First-principles data

We ran r2SCAN on a (110)-oriented Al4SiC4 surface [I-42m] (remark: may be polar) and found that its surface energy is 2.12 J/m^2.
We ran r2SCAN+rVV10 on BaHfSe2 [P6_3/mmc] (remark: the magnetic order is undecided) and found that its maximum atomic magnetic moment μ_max is 0.13 μB, its magnetization is 0.04 T, its absolute spin polarisation at the Fermi level is 32 % and its energy of the lowest non-ferromagnetic order relative to the ferromagnetic state is 3 meV per magnetic atom.
We ran r2SCAN on thorium pyrophosphate [P-1] and found that its total magnetic moment per atom is 0.00 μ_B/atom.
We ran r2SCAN+U on barium nickelate [R-3m] and found that its bulk modulus is 106 GPa.